{"formula": "pristine surface of amorphous InGaZnO4", "case": "C atom (bonded to H, 2 C and Hf; one of 5 alike) of intact adsorbed HfCp(NMe2)3, surface coverage 0.86 nm⁻²", "xc": "r²SCAN ΔSCF on r²SCAN+rVV10 geometries", "remark": "its lab check passed, but had no case like this; one small patch, and a learned potential made the glass", "C 1s core-electron binding energy (CEBE) from the adsorbate-free substrate's vacuum level on a scale anchored to one measured line [eV]": 290.79}
{"formula": "(2×2)-O/Ru(0001) (0.25 ML, hcp hollow)", "case": "C atom (in C2H6Al; bonded to 3 H and Al, and to Ru of the surface) of reacted AlMe3 (split into C2H6Al (on O and Ru) and CH3 (on Ru)), surface coverage 0.99 nm⁻²", "xc": "RPBE ΔSCF on r²SCAN+rVV10 geometries", "remark": "its lab check passed, but had no case like this; other products may be lower", "C 1s core-electron binding energy (CEBE) from EF on a scale anchored to one measured line [eV]": 283.40}
{"formula": "distorted cubic TaN(100) without adsorbates", "case": "C atom (bonded to 3 H and Si; one of 3 alike) of intact adsorbed SiMe3Cl, surface coverage 0.65 nm⁻²", "xc": "RPBE ΔSCF on r²SCAN+rVV10 geometries", "remark": "its lab check passed, but had no case like this; the thin slab distorts; the surface is metastable, as it has a lower form; the slab is probably too thin, so it may be 0.4 eV off; at best metastable, as a reacted form is lower; a charge-transfer final state, so the main line may lie higher", "C 1s core-electron binding energy (CEBE) from EF on a scale anchored to one measured line [eV]": 286.08}
{"formula": "clean Si-Co-Si trilayer-terminated CoSi2(111)", "case": "C atom (in C3H10AlN; bonded to 3 H and N; one of 3 alike) of reacted AlH3(NMe3) (split into C3H11AlN (on Co and Si) and H (on Co)), surface coverage 0.91 nm⁻²", "xc": "RPBE ΔSCF on r²SCAN+rVV10 geometries", "remark": "its lab check passed, but had no case like this; other products may be lower; the hole is probably overscreened in this small cell", "C 1s core-electron binding energy (CEBE) from EF on a scale anchored to one measured line [eV]": 286.80}
{"formula": "adsorbate-free Ir (111) facet", "case": "C atom (bonded to 3 H and C; C-C 1.50 Å) of intact adsorbed acetylacetone (enol), surface coverage 0.98 nm⁻²", "xc": "r²SCAN ΔSCF on r²SCAN+rVV10 geometries", "remark": "its lab check passed, but had no case like this", "C 1s core-electron binding energy (CEBE) from EF on a scale anchored to one measured line [eV]": 284.35}
{"formula": "hydroxylated α-Al2O3(0001), with 15.3 bridging OH per nm²", "case": "C atom (in CH3O3S, which has no bond to the surface; bonded to 3 H and S) of reacted MeSO3H (split into CH3O3S (with no bond to the surface) and H (on O)), coverage 0.73 per nm²", "xc": "r²SCAN ΔSCF on r²SCAN+rVV10 geometries", "remark": "its lab check passed, but had no case like this; other products may be lower", "C 1s core-electron binding energy (CEBE) from the adsorbate-free substrate's vacuum level on a scale anchored to one measured line [eV]": 290.07}
{"formula": "bare Mo(110)", "case": "C atom (bonded to 3 H and Hf, and to 3 Mo of the surface) of intact adsorbed HfCp2Me2, coverage 0.89 per nm²", "xc": "RPBE ΔSCF on r²SCAN+rVV10 geometries", "remark": "its lab check passed, but had no case like this; partly dissociated, with a bond stretched by over 18%; at best metastable, as a reacted form is lower", "C 1s core-electron binding energy (CEBE) from EF on a scale anchored to one measured line [eV]": 284.93}
{"formula": "gaseous triethylamine (NEt3)", "case": "C atom (bonded to 3 H and C; one of 3 alike), molecule in vacuo", "xc": "r²SCAN ΔSCF on r²SCAN+rVV10 geometries", "C 1s CEBE (vs. vacuum, calibrated to one measured line) [eV]": 290.36, "XPS chemical shift of C 1s vs. C bonded to 4 H in CH4(g) [eV]": -0.48, "C 1s BE shift, initial-state part (reference: C bonded to 4 H in gas-phase CH4) [eV]": 0.16, "final-state component ΔE_final of the C 1s shift from C bonded to 4 H in CH4 gas [eV]": -0.64}
{"formula": "gaseous trimethoxy(propyl)silane (Si(nPr)(OMe)3)", "case": "C atom (bonded to 3 H and C), molecule in vacuo", "xc": "RPBE ΔSCF on r²SCAN+rVV10 geometries", "C 1s CEBE (vs. vacuum, calibrated to one measured line) [eV]": 290.38, "XPS chemical shift of C 1s vs. C bonded to 4 H in CH4(g) [eV]": -0.46}
{"formula": "hydroxylated monoclinic HfO2(-111), with 2.3 terminal OH and 2.3 bridging OH per nm²", "case": "C atom (bonded to H, N and C) of intact adsorbed pyrrole, coverage 0.76 per nm²", "xc": "r²SCAN ΔSCF on r²SCAN+rVV10 geometries", "remark": "its lab check passed, but had no case like this", "C 1s core-electron binding energy (CEBE) from the adsorbate-free substrate's vacuum level on a scale anchored to one measured line [eV]": 290.32}
{"formula": "α-cristobalite SiO2(101) with OSiMe3 and OH coverages of 2.4 and 2.4 nm⁻²", "case": "C atom (in C4F6; bonded to 2 F and C, and to C of the surface) of reacted hexafluorobutadiene (turned into C5H3F6 (with CH3 from the slab, on Si)), surface coverage 0.61 nm⁻²", "xc": "r²SCAN ΔSCF on r²SCAN+rVV10 geometries", "remark": "its lab check passed, but had no case like this; one of several forms of this termination; other products may be lower", "C 1s core-electron binding energy (CEBE) from the adsorbate-free substrate's vacuum level on a scale anchored to one measured line [eV]": 294.45}
{"formula": "bare NiAl(110)", "case": "C atom (in C5MoO5; bonded to O and Mo; one of 5 alike) of reacted Mo(CO)6 (split into C5MoO5 (on Al and Ni) and CO (on Ni)), coverage 1.08 per nm²", "xc": "r²SCAN ΔSCF on r²SCAN+rVV10 geometries", "remark": "its lab check passed, but had no case like this; other products may be lower", "C 1s core-electron binding energy (CEBE) from EF on a scale anchored to one measured line [eV]": 286.11}
{"formula": "gaseous methoxo(methyl)bis(methylcyclopentadienyl)hafnium (Hf(MeCp)2Me(OMe))", "case": "C atom (bonded to 3 C and Hf; one of 2 alike), molecule in vacuo", "xc": "PBEsol ΔSCF on r²SCAN+rVV10 geometries", "remark": "its lab check passed, but lacked some of these elements", "C 1s CEBE (vs. vacuum, calibrated to one measured line) [eV]": 290.10, "XPS chemical shift of C 1s vs. C bonded to 4 H in CH4(g) [eV]": -0.74}
{"formula": "amorphous Si3N4 bearing 4.3 NH2 groups and 4.3 NH groups per square nanometer", "case": "C atom (bonded to 2 H, C and Al; one of 3 alike) of intact adsorbed AlEt3, surface coverage 0.86 nm⁻²", "xc": "PBEsol ΔSCF on r²SCAN+rVV10 geometries", "remark": "its lab check passed, but had no case like this; one small patch, and a learned potential made the glass; the surface is metastable, as it has a lower form", "C 1s core-electron binding energy (CEBE) from the adsorbate-free substrate's vacuum level on a scale anchored to one measured line [eV]": 287.00}
{"formula": "gaseous dimethylsilane (SiH2Me2)", "case": "C atom (bonded to 3 H and Si; one of 2 alike), isolated molecule", "xc": "RPBE ΔSCF on r²SCAN+rVV10 geometries", "C 1s CEBE (vs. vacuum, calibrated to one measured line) [eV]": 290.13, "XPS chemical shift of C 1s vs. C bonded to 4 H in CH4(g) [eV]": -0.71}
{"formula": "Si(100)-(2×1):H with H–Si–Si–H dimers", "case": "C atom (in C4H12NSi; bonded to 2 H, N and C; one of 2 alike) of the adsorbed product of the step Si-H* + SiH2(NEt2)2 → Si-SiH2(NEt2)* + HNEt2, surface coverage 0.85 nm⁻²", "xc": "HSE06 ΔSCF on r²SCAN+rVV10 geometries", "remark": "its lab check passed, but had no case like this; the product may have lower forms", "C 1s core-electron binding energy (CEBE) from the adsorbate-free substrate's vacuum level on a scale anchored to one measured line [eV]": 290.53}
{"formula": "bare, unpassivated NiSi(010) (space group No. 62, Pnma setting, b shortest)", "case": "C atom (bonded to H and 2 C, and to Si of the surface; one of 3 alike) of intact adsorbed aniline, surface coverage 0.89 nm⁻²", "xc": "RPBE ΔSCF on r²SCAN+rVV10 geometries", "remark": "its lab check passed, but had no case like this; the thin slab distorts; the surface is metastable, as it has a lower form", "C 1s core-electron binding energy (CEBE) from EF on a scale anchored to one measured line [eV]": 284.78}
{"formula": "bare Cu(111)", "case": "C atom (bonded to 3 H and C) of intact adsorbed EtCOOH, coverage 1.14 per nm²", "xc": "r²SCAN ΔSCF on r²SCAN+rVV10 geometries", "remark": "its lab check passed, but had no case like this; the hole is probably overscreened in this small cell; a charge-transfer final state, so the main line may lie higher", "C 1s core-electron binding energy (CEBE) from EF on a scale anchored to one measured line [eV]": 285.96}
{"formula": "(0001)-oriented wurtzite-phase ZnO, surface-hydroxylated to 5.6 bridging OH groups/nm²", "case": "C atom (in C4H10Ga; bonded to 3 H and C; one of 2 alike) of the adsorbed product of the step O-H* + GaEt3 → O-GaEt2* + C2H6, surface coverage 0.92 nm⁻²", "xc": "PBEsol ΔSCF on r²SCAN+rVV10 geometries", "remark": "its lab check passed, but had no case like this; the slab has an unscreened polarization field; the slab's own field lowers the top's lines by roughly 0.2 eV against the substrate's; the product may have lower forms", "C 1s core-electron binding energy (CEBE) from the adsorbate-free substrate's vacuum level on a scale anchored to one measured line [eV]": 288.00}
{"formula": "gaseous 2,2,6,6-tetramethyl-3,5-heptanedione (enol) (Hthd)", "case": "C atom (bonded to H and 2 C), isolated molecule", "xc": "HSE06 ΔSCF on r²SCAN+rVV10 geometries", "C 1s CEBE (vs. vacuum, calibrated to one measured line) [eV]": 289.74, "XPS chemical shift of C 1s vs. C bonded to 4 H in CH4(g) [eV]": -1.10}
{"formula": "hydroxylated monoclinic ZrO2(-111), with 4.5 bridging OH per nm²", "case": "C atom (bonded to 3 H and N; one of 2 alike) of intact adsorbed SiMe3(NMe2), coverage 0.75 per nm²", "xc": "HSE06 ΔSCF on r²SCAN+rVV10 geometries", "remark": "its lab check passed, but had no case like this; a bond of the surface opens", "C 1s core-electron binding energy (CEBE) from the adsorbate-free substrate's vacuum level on a scale anchored to one measured line [eV]": 290.09}
{"formula": "Si0.5Ge0.5(100)-(2×1), with one H on each dimer atom", "case": "C atom (in C7H7O; bonded to 2 H, O and C) of reacted benzaldehyde (turned into C7H7O (with H from the slab, on Si)), coverage 0.82 per nm²", "xc": "r²SCAN ΔSCF on r²SCAN+rVV10 geometries", "remark": "its lab check passed, but had no case like this; one random arrangement of the alloy; other products may be lower", "C 1s core-electron binding energy (CEBE) from the adsorbate-free substrate's vacuum level on a scale anchored to one measured line [eV]": 291.12}